Computed values

We ran r2SCAN+rVV10 on polar orthorhombic (Pca21) ZrO2 with Al on 6.25% of the cation sites and compensating vacancies on 1.56% of the O sites (clamped to the polar phase's (001) plane at -3% biaxial strain, in its own lowest orientation, one quasi-random Zr30Al2O63 cell) and found that its cell volume normalised by the number of cation sites is 33.14 Å^3 and its mean of the two in-plane normal stresses (positive in tension) is -4.7 GPa.
We ran r2SCAN+rVV10 on nonpolar orthorhombic Pbcn HfO₂ co-doped with 12.5% Nb on the cation sublattice and 6.25% N on the anion sublattice (fully relaxed Hf₂₈Nb₄O₆₀N₄ supercell, one special quasi-random structure) and found that its cell volume normalised by the number of cation sites is 36.20 Å^3.
When polar orthorhombic (Pca21) ZrO₂ with La on 6.25% of the cation sites and Nb on 6.25% of the cation sites (σ = 0, Zr₂₈La₂Nb₂O₆₄ SQS (one configuration), homogeneous P reversal through P4_2/nmc) is calculated with r2SCAN+rVV10, the volume per cation site (TS) is 34.67 Å^3 and the theoretical E_gap (at the transition state) is 3.76 eV.
When wurtzite AlN with La on 16.7% of the cation sites (stress-free, one quasi-random Al40La8N48 cell) is calculated with r2SCAN+rVV10, the cell volume normalised by the number of cation sites is 23.68 Å^3, the c/a ratio is 1.600 and the mean u parameter is 0.3824.
We ran r2SCAN+rVV10 on wurtzite-type Ga₀.₇₅Sc₀.₂₅N with indium substituted on 16.7% of the cation sites (zero pressure, single Ga₂₈Sc₁₂In₈N₄₈ SQS realization, lowest switching path found with all atoms free to move independently, 48 f.u.) and found that its volume per cation site (TS) is 25.77 Å^3, its c/a ratio at the transition state is 1.593 and its theoretical E_gap (at the transition state) is 2.00 eV.
We ran r2SCAN+rVV10 on polar orthorhombic (Pca21) HfO2 with Mg on 3.12% of the cation sites and compensating vacancies on 1.56% of the O sites ((001) film at +2% biaxial strain, one quasi-random Hf31MgO63 cell) and found that its cell volume normalised by the number of cation sites is 34.06 Å^3, its average polar anion displacement relative to the fluorite structure is 0.252 Å and its mean of the two in-plane normal stresses (positive in tension) is 8.4 GPa.
We ran r2SCAN+rVV10 on Pbca ZrO₂ doped with 3.12% Ca on the cation sublattice, with 1.56% charge-compensating plus 1.56% uncompensated vacancies on the O sublattice (fully relaxed Zr₃₁CaO₆₂ supercell, one special quasi-random structure) and found that its cell volume normalised by the number of cation sites is 33.74 Å^3.
When t-HfO₂ (space group P42/nmc) with 6.25% Ce placed in adjacent cation planes in turn, the planes perpendicular to c of the polar phase (variable-cell relaxation to zero stress, Hf₃₀Ce₂O₆₄ supercell) is calculated with r2SCAN+rVV10, the cell volume normalised by the number of cation sites is 33.40 Å^3.
We ran r2SCAN+rVV10 on wurtzite-type BeO with magnesium substituted on 50% of the cation sites (fully relaxed Be₂₄Mg₂₄O₄₈ supercell, one special quasi-random structure) and found that its cell volume normalised by the number of cation sites is 18.15 Å^3, its c/a ratio is 1.489 and its mean u parameter is 0.4008.
When magnesium-doped ZrO₂ in the polar Pca2_1 phase, Mg on 3.12% of cation sites with compensating V_O on 1.56% of O sites ((111) layer under equibiaxial strain of -1%, one Zr₃₁MgO₆₃ special quasi-random cell, domain-wall-free switching through Pbcm with oxygen displaced across the cation layers) is calculated with r2SCAN+rVV10, the volume per cation site (TS) is 33.01 Å^3 and the theoretical E_gap (at the transition state) is 3.81 eV.
We ran r2SCAN+rVV10 on strontium-doped HfO₂ in the polar Pca2_1 phase, Sr on 3.12% of cation sites with compensating V_O on 1.56% of O sites (film constrained in plane to the (001) net of the polar phase, biaxially strained by +1%, own lowest-energy orientation, alloy modeled by one Hf₃₁SrO₆₃ SQS) and found that its cell volume normalised by the number of cation sites is 33.59 Å^3 and its mean of the two in-plane normal stresses (positive in tension) is 2.2 GPa.
We ran r2SCAN+rVV10 on wurtzite-type GaN with lutetium substituted on 33.3% of the cation sites ((0001) epitaxial film, -2% biaxial strain, alloy modeled by one Ga₃₂Lu₁₆N₄₈ SQS) and found that its cell volume normalised by the number of cation sites is 25.19 Å^3, its c/a ratio is 1.633, its mean u parameter is 0.3785 and its mean of the two in-plane normal stresses (positive in tension) is -5.6 GPa.
We ran r2SCAN+rVV10 on lead-doped HfO₂ in the polar Pca2_1 phase, Pb on 6.25% of cation sites with compensating V_O on 3.12% of O sites (zero pressure, single Hf₃₀Pb₂O₆₂ SQS realization, lowest switching path found with all atoms free to move independently, 32 f.u.) and found that its volume per cation site (TS) is 33.12 Å^3 and its theoretical E_gap (at the transition state) is 3.41 eV.
When orthorhombic Pca2₁ HfO₂ (εxx = εyy = +3% referred to the polar phase's (011) plane, this phase's own lowest-energy orientation) is calculated with r2SCAN+rVV10, the cell volume normalised by the number of cation sites is 34.36 Å^3 and the mean of the two in-plane normal stresses (positive in tension) is 9.9 GPa.
When polar orthorhombic (Pca21) Hf0.5Zr0.5O2 with La on 12.5% of the cation sites, Ge on 6.25% of the cation sites and compensating vacancies on 3.12% of the O sites (stress-free, one quasi-random Hf13Zr13La4Ge2O62 cell) is calculated with r2SCAN+rVV10, the cell volume normalised by the number of cation sites is 34.87 Å^3 and the average polar anion displacement relative to the fluorite structure is 0.227 Å.
We ran r2SCAN+rVV10 on charge-compensated Ba-doped tetragonal HfO₂ (P42/nmc) with Ba on 6.25% of cation sites and vacancies on 3.12% of O sites (fully relaxed Hf₃₀Ba₂O₆₂ supercell, one special quasi-random structure) (remark: the tetragonal cell is distorted, and is tetragonal only on average) and found that its cell volume normalised by the number of cation sites is 33.85 Å^3.
When wurtzite AlN alloyed with Mg and Ti at 16.7% and 16.7% of the cation sites, respectively ((0001) epitaxial film, 0% biaxial strain, alloy modeled by one Al₃₂Mg₈Ti₈N₄₈ SQS) is calculated with r2SCAN+rVV10, the cell volume normalised by the number of cation sites is 21.99 Å^3, the c/a ratio is 1.571, the mean u parameter is 0.3866 and the mean of the two in-plane normal stresses (positive in tension) is 0.0 GPa.
When wurtzite-type AlN with gadolinium substituted on 33.3% of the cation sites (film orientation (0001), biaxial strain -2%, one Al₃₂Gd₁₆N₄₈ SQS, switching path: uniform, via layered hexagonal) is calculated with r2SCAN+rVV10 (remark: 4f levels left out), the volume per cation site (TS) is 25.25 Å^3, the c/a ratio at the transition state is 1.648 and the theoretical E_gap (at the transition state) is 2.07 eV.
When Y-doped antipolar orthorhombic Pbca Hf₀.₅Zr₀.₅O₂ with 6.25% Y on the cation sites and 1.56% charge-compensating O vacancies on the O sites (film constrained in plane to the (001) net of the polar phase, biaxially strained by +3%, own lowest-energy orientation, alloy modeled by one Hf₁₅Zr₁₅Y₂O₆₃ SQS) is calculated with r2SCAN+rVV10, the cell volume normalised by the number of cation sites is 34.65 Å^3 and the mean of the two in-plane normal stresses (positive in tension) is 10.3 GPa.
When charge-compensated Zn-doped tetragonal ZrO₂ (P42/nmc) with Zn on 3.12% of cation sites and vacancies on 1.56% of O sites (film constrained in plane to the (001) net of the polar phase, biaxially strained by -2%, own lowest-energy orientation, alloy modeled by one Zr₃₁ZnO₆₃ SQS) is calculated with r2SCAN+rVV10, the cell volume normalised by the number of cation sites is 33.31 Å^3 and the mean of the two in-plane normal stresses (positive in tension) is -2.8 GPa.
We ran r2SCAN+rVV10 on polar orthorhombic (Pca21) Hf₀.₅Zr₀.₅O₂ with Sn on 18.8% of the cation sites (unstressed, one Hf₁₃Zr₁₃Sn₆O₆₄ SQS, uniform polarization inversion, SA-type oxygen displacement across the cation planes, Pbcm structure on the path) and found that its volume per cation site (TS) is 32.66 Å^3 and its theoretical E_gap (at the transition state) is 3.91 eV.
When polar orthorhombic (Pca21) Hf₀.₅Zr₀.₅O₂ with La on 6.25% of the cation sites and F on 3.12% of the anion sites (σ = 0, Hf₁₅Zr₁₅La₂O₆₂F₂ SQS (one configuration), homogeneous P reversal through P4_2/nmc) is calculated with r2SCAN+rVV10, the volume per cation site (TS) is 34.42 Å^3 and the theoretical E_gap (at the transition state) is 4.67 eV.
When wurtzite-type Al₀.₆₇Sc₀.₃₃N with indium substituted on 16.7% of the cation sites (fully relaxed Al₂₄Sc₁₆In₈N₄₈ supercell, one special quasi-random structure) is calculated with r2SCAN+rVV10, the cell volume normalised by the number of cation sites is 24.61 Å^3, the c/a ratio is 1.544 and the mean u parameter is 0.3924.
When B1-phase GaN with Ca occupying 16.7% and Ta occupying 8.33% of cation sites (fully relaxed Ga₃₆Ca₈Ta₄N₄₈ supercell, one special quasi-random structure) is calculated with r2SCAN+rVV10, the cell volume normalised by the number of cation sites is 21.81 Å^3.
When polar orthorhombic (Pca21) HfO2 with Mg on 6.25% of the cation sites and compensating vacancies on 3.12% of the O sites (stress-free, one quasi-random Hf30Mg2O62 cell, uniform polarization reversal with oxygen crossing the cation planes, through Pbcm) is calculated with r2SCAN+rVV10, the volume per cation site (TS) is 32.49 Å^3 and the theoretical E_gap (at the transition state) is 3.95 eV.
We ran r2SCAN+rVV10 on polar orthorhombic (Pca21) Hf₀.₅Zr₀.₅O₂ with Gd on 3.12% of the cation sites and F on 1.56% of the anion sites (zero pressure, single Zr₁₆Hf₁₅GdO₆₃F SQS realization, lowest switching path found with all atoms free to move independently, 32 f.u.) (remark: 4f levels left out) and found that its volume per cation site (TS) is 33.50 Å^3 and its theoretical E_gap (at the transition state) is 4.63 eV.
When wurtzite GaN alloyed with Zn and Ti at 12.5% and 12.5% of the cation sites, respectively (fully relaxed, one Ga₃₆Zn₆Ti₆N₄₈ SQS, uniform switching through the layered hexagonal (P6_3/mmc) structure) is calculated with r2SCAN+rVV10, the volume per cation site (TS) is 22.33 Å^3, the c/a ratio at the transition state is 1.395 and the theoretical E_gap (at the transition state) is 1.37 eV.
When scandium-doped Hf₀.₅Zr₀.₅O₂ in the polar Pca2_1 phase, Sc on 6.25% of cation sites with compensating V_O on 1.56% of O sites ((001) layer under equibiaxial strain of +2%, one Hf₁₅Zr₁₅Sc₂O₆₃ special quasi-random cell, domain-wall-free switching through Pbcm with oxygen displaced across the cation layers) is calculated with r2SCAN+rVV10, the volume per cation site (TS) is 33.44 Å^3 and the theoretical E_gap (at the transition state) is 3.63 eV.
When cadmium-doped HfO₂ in the polar Pca2_1 phase, Cd on 3.12% of cation sites with compensating V_O on 1.56% of O sites (mechanically free, single SQS configuration Hf₃₁CdO₆₃, uniform polarization flip, spacer layers turn polar and polar layers turn into spacers) is calculated with r2SCAN+rVV10 (remark: another path to the same state is lower), the volume per cation site (TS) is 35.38 Å^3 and the theoretical E_gap (at the transition state) is 3.67 eV.
We ran r2SCAN+rVV10 on P42/nmc tetragonal ZrO₂ containing 6.25% germanium on the metal sites (film constrained in plane to the (001) net of the polar phase, biaxially strained by +2%, own lowest-energy orientation, alloy modeled by one Zr₃₀Ge₂O₆₄ SQS) (remark: the tetragonal cell is distorted, and is tetragonal only on average) and found that its cell volume normalised by the number of cation sites is 34.86 Å^3 and its mean of the two in-plane normal stresses (positive in tension) is 5.0 GPa.
When polar orthorhombic (Pca21) HfO₂ with Ti on 6.25% of the cation sites (film constrained in plane to the (111) net of the polar phase, biaxially strained by -1%, own lowest-energy orientation, alloy modeled by one Hf₃₀Ti₂O₆₄ SQS) is calculated with r2SCAN+rVV10, the cell volume normalised by the number of cation sites is 32.41 Å^3 and the mean of the two in-plane normal stresses (positive in tension) is -4.4 GPa.
When tetragonal (P42/nmc) HfO2 with Y on 12.5% of the cation sites and compensating vacancies on 3.12% of the O sites, with the dopants filling adjacent cation planes in turn, normal to the polar phase's c axis (stress-free, Hf28Y4O62 cell) is calculated with r2SCAN+rVV10 (remark: the tetragonal cell is distorted, and is tetragonal only on average), the cell volume normalised by the number of cation sites is 33.50 Å^3.